With DFT (r2SCAN), we obtain for Nb2ZnC in P63/mmc a shear modulus G of 97 GPa and a modulus of elasticity of 245 GPa. With DFT (r2SCAN), we obtain for MnScP in P6̄2m a shear modulus G of 86 GPa and a modulus of elasticity of 206 GPa. Calculations on TcSn₇Cd₈Cu₁₆Te₂₄Se₈ in Cm with r2SCAN+rVV10 yield a shear modulus G of 20 GPa and a modulus of elasticity of 54 GPa. Calculations on Ir2(SeO3)3 in P63/m with DFT (r2SCAN) yield a shear modulus G of 31 GPa and a modulus of elasticity of 80 GPa.